Calculated properties

[r2SCAN] orthorhombic BaAl₂Se₂Te₂ (Cccm, No. 66), [100] axis strained uniaxially by +2%: volume = 33 Å³ per atom